barium tungsten oxide (Ba3W2O9) (space group R-3m) by PET-OMat-S (machine-learned potential) => second-order elastic constant C44 45.97 GPa, νH 0.256, longitudinal wave speed cL in a polycrystal 4.782 km s⁻¹, transverse elastic wave velocity in the polycrystal 2.738 km s⁻¹, elastic Debye temperature θD 367.7 K
lanthanum rhodium sulfide (La3RhS2) (space group I4/mmm) by DFT-HSE06 => second-order elastic constant C44 32.63 GPa, νH 0.296, longitudinal wave speed cL in a polycrystal 4.379 km s⁻¹, transverse elastic wave velocity in the polycrystal 2.355 km s⁻¹, elastic Debye temperature θD 264.8 K
NdSb2O4Cl (space group P4/mmm) by MACE-MPA-0 (machine-learned potential) => second-order elastic constant C44 2.41 GPa, νH 0.380
intermetallic Co5RhPt2 (space group P3m1) by MACE-MPA-0 (machine-learned potential) => second-order elastic constant C44 21.69 GPa, νH 0.376
intermetallic HfAuAg (space group I4mm) by DFT-r2SCAN => second-order elastic constant C44 62.39 GPa
Sr4Al2C (space group I41/amd) by SevenNet-l3i5 (machine-learned potential) => second-order elastic constant C44 23.73 GPa, νH 0.240, longitudinal wave speed cL in a polycrystal 4.381 km s⁻¹, transverse elastic wave velocity in the polycrystal 2.562 km s⁻¹, elastic Debye temperature θD 270.1 K
potassium uranium fluoride (KUF6) (space group R-3) by DFT-HSE06 (remark: doubtful) => second-order elastic constant C44 4.15 GPa, νH 0.302, longitudinal wave speed cL in a polycrystal 1.855 km s⁻¹, transverse elastic wave velocity in the polycrystal 0.987 km s⁻¹, elastic Debye temperature θD 125.7 K
Ta3Mn8Hg (space group P3m1) by MACE-MPA-0 (machine-learned potential) => second-order elastic constant C44 62.35 GPa, νH 0.344, longitudinal wave speed cL in a polycrystal 4.809 km s⁻¹, transverse elastic wave velocity in the polycrystal 2.346 km s⁻¹, elastic Debye temperature θD 330.9 K
MgCoGe (space group P4/nmm) by PET-OMat-S (machine-learned potential) => second-order elastic constant C44 35.74 GPa, νH 0.285, longitudinal wave speed cL in a polycrystal 5.191 km s⁻¹, transverse elastic wave velocity in the polycrystal 2.846 km s⁻¹, elastic Debye temperature θD 377.8 K
PdRu8 (space group I4/mmm) by GFN1-xTB (tight binding) => second-order elastic constant C44 147.2 GPa, νH 0.291, longitudinal wave speed cL in a polycrystal 4.913 km s⁻¹, transverse elastic wave velocity in the polycrystal 2.668 km s⁻¹, elastic Debye temperature θD 364.9 K
intermetallic PtCo4 (space group I4/m) by PET-OMat-S (machine-learned potential) => second-order elastic constant C44 126.8 GPa, νH 0.259, longitudinal wave speed cL in a polycrystal 4.678 km s⁻¹, transverse elastic wave velocity in the polycrystal 2.670 km s⁻¹, elastic Debye temperature θD 386.6 K
Ba3GeS4 (space group P4/mmm) by PET-OMat-S (machine-learned potential) => second-order elastic constant C44 17.01 GPa, νH 0.263, longitudinal wave speed cL in a polycrystal 4.215 km s⁻¹, transverse elastic wave velocity in the polycrystal 2.389 km s⁻¹, elastic Debye temperature θD 251.8 K
intermetallic MnCo2Tl3 (space group P4/mmm) by MACE-MPA-0 (machine-learned potential) => second-order elastic constant C44 28.35 GPa, νH 0.394, longitudinal wave speed cL in a polycrystal 2.991 km s⁻¹, transverse elastic wave velocity in the polycrystal 1.253 km s⁻¹, elastic Debye temperature θD 162.0 K
intermetallic RuNi6Ag3 (space group P3m1) by MACE-MPA-0 (machine-learned potential) => second-order elastic constant C44 35.29 GPa, νH 0.340, longitudinal wave speed cL in a polycrystal 4.807 km s⁻¹, transverse elastic wave velocity in the polycrystal 2.365 km s⁻¹, elastic Debye temperature θD 332.8 K
AlIn2N2P (space group P3m1) by MACE-MPA-0 (machine-learned potential) => second-order elastic constant C44 22.79 GPa, νH 0.353, Vickers hardness predicted by an empirical model 4.780 GPa, longitudinal wave speed cL in a polycrystal 5.181 km s⁻¹, transverse elastic wave velocity in the polycrystal 2.468 km s⁻¹, elastic Debye temperature θD 322.6 K
quadruple perovskite YCr4Cu3O12 by DFT-r2SCAN (remark: doubtful) => second-order elastic constant C44 117.0 GPa, largest local spin magnetic moment μ_spin 1.978 μ_B, νH 0.290, longitudinal wave speed cL in a polycrystal 8.162 km s⁻¹, transverse elastic wave velocity in the polycrystal 4.441 km s⁻¹, elastic Debye temperature θD 696.3 K
CaYB2O6 (space group R-3) by SevenNet-0 (machine-learned potential) => second-order elastic constant C44 31.72 GPa, νH 0.342, longitudinal wave speed cL in a polycrystal 6.176 km s⁻¹, transverse elastic wave velocity in the polycrystal 3.023 km s⁻¹, elastic Debye temperature θD 433.9 K
gillespite-type SrCrSi4O10 by HISS => second-order elastic constant C44 22.32 GPa, largest local spin magnetic moment μ_spin 3.266 μ_B, νH 0.325, longitudinal wave speed cL in a polycrystal 6.916 km s⁻¹, transverse elastic wave velocity in the polycrystal 3.519 km s⁻¹, elastic Debye temperature θD 492.6 K
intermetallic Hf2RePt (space group P4/mmm) by optB88-vdW (remark: doubtful: differences from other cells or methods may come from unequal k-meshes, smearings or other settings) => second-order elastic constant C44 75.63 GPa
Mn2FeNi2CoAl2 (space group P-4m2) by DFT-r2SCAN => second-order elastic constant C44 153.3 GPa
cobalt nickel arsenide (CoNiAs) (space group F-43m) by DFT-PBEsol => second-order elastic constant C44 76.34 GPa, νH 0.398, longitudinal wave speed cL in a polycrystal 5.413 km s⁻¹, transverse elastic wave velocity in the polycrystal 2.226 km s⁻¹, elastic Debye temperature θD 320.8 K
rubidium thulium selenide (RbTmSe2) (space group R-3m) by SevenNet-l3i5 (machine-learned potential) => second-order elastic constant C44 18.87 GPa, νH 0.255, longitudinal wave speed cL in a polycrystal 3.345 km s⁻¹, transverse elastic wave velocity in the polycrystal 1.917 km s⁻¹, elastic Debye temperature θD 202.9 K
intermetallic Mo2Co3Ag2 (space group R3m) by MACE-MPA-0 (machine-learned potential) => second-order elastic constant C44 42.55 GPa, νH 0.370, longitudinal wave speed cL in a polycrystal 4.725 km s⁻¹, transverse elastic wave velocity in the polycrystal 2.143 km s⁻¹, elastic Debye temperature θD 295.8 K
vanadium manganese antimonide (V3Mn3Sb2) (space group R32) by SevenNet-l3i5 (machine-learned potential) => second-order elastic constant C44 25.46 GPa, νH 0.403, longitudinal wave speed cL in a polycrystal 4.345 km s⁻¹, transverse elastic wave velocity in the polycrystal 1.755 km s⁻¹, elastic Debye temperature θD 242.5 K
intermetallic Sc3Co2Zn (space group P4/mmm) by PET-OMat-S (machine-learned potential) => second-order elastic constant C44 53.41 GPa, νH 0.292, longitudinal wave speed cL in a polycrystal 5.441 km s⁻¹, transverse elastic wave velocity in the polycrystal 2.946 km s⁻¹, elastic Debye temperature θD 385.0 K
Ti5Pt3 (space group P-4m2) by EAM (force field) => second-order elastic constant C44 19.31 GPa, νH 0.399, longitudinal wave speed cL in a polycrystal 4.394 km s⁻¹, transverse elastic wave velocity in the polycrystal 1.802 km s⁻¹, elastic Debye temperature θD 237.3 K
intermetallic K2Au (space group P6/mmm) by DFT-r2SCAN => second-order elastic constant C44 2.58 GPa
intermetallic MnGa2Al6 (space group P-62m) by DFT-PBEsol => second-order elastic constant C44 33.29 GPa, νH 0.288, longitudinal wave speed cL in a polycrystal 5.985 km s⁻¹, transverse elastic wave velocity in the polycrystal 3.265 km s⁻¹, elastic Debye temperature θD 435.4 K
intermetallic CoNi2In (space group I-4m2) by SevenNet-l3i5 (machine-learned potential) (remark: doubtful: it relaxed to a cell whose proportions differ from the given one's by over 8%) => second-order elastic constant C44 83.16 GPa, νH 0.359, longitudinal wave speed cL in a polycrystal 4.780 km s⁻¹, transverse elastic wave velocity in the polycrystal 2.239 km s⁻¹, elastic Debye temperature θD 319.1 K
Zr3TiC2Ge2 (space group P3m1) by PET-MAD-S 1.6 (machine-learned potential) => second-order elastic constant C44 127.2 GPa, νH 0.230, longitudinal wave speed cL in a polycrystal 6.578 km s⁻¹, transverse elastic wave velocity in the polycrystal 3.895 km s⁻¹, elastic Debye temperature θD 512.5 K
lutetium vanadium nitride (LuVN2) (space group P63/mmc), on the lattice of LuNbN2 by DFT-PBEsol => second-order elastic constant C44 112.1 GPa, νH 0.192, longitudinal wave speed cL in a polycrystal 6.003 km s⁻¹, transverse elastic wave velocity in the polycrystal 3.707 km s⁻¹, elastic Debye temperature θD 540.4 K
intermetallic ReNi4 (space group I4/m) by SevenNet-0 (machine-learned potential) => second-order elastic constant C44 86.15 GPa, νH 0.390, longitudinal wave speed cL in a polycrystal 5.194 km s⁻¹, transverse elastic wave velocity in the polycrystal 2.203 km s⁻¹, elastic Debye temperature θD 327.1 K